Simulation summary

Compound; Symmetry; Theory; Calculated bandgap energy [eV]
AsRhY; Pnma, #62; r²SCAN; 0.00
YMnPaO6; P312; HSE; 3.21
CsI3Ti; C2/c, #15; HSE; 2.51
Na3Li3Cr2F12; Ia-3d; HSE; 6.02
Li2S·5H2O; Cmcm, #63; HSE; 5.36
K2NaCrCl6; Fm-3m; HSE; 3.89
C9H6Cu3O9; P21/m; HSE; 3.88
HgKRbSe; F-43m, #216; HSE; 2.65
F6Pb2Zn; P42/ncm, #138; HSE; 5.88
Au2Pd3Sc4; C2/m, #12; r²SCAN; 0.00
Cl4EuLa3O4; Pmm2, #25; HSE; 2.72
CuF7HfK; Cmcm, #63; r²SCAN; 1.58
CoNi2Ir; P2/m; r²SCAN; 0.00
PbFCl-type OSZr; -; GW (G₀W₀@r²SCAN); 1.85
Cl3KV; P63/mmc, #194; HSE; 4.35
Y5Co2; C2/c; r²SCAN; 0.00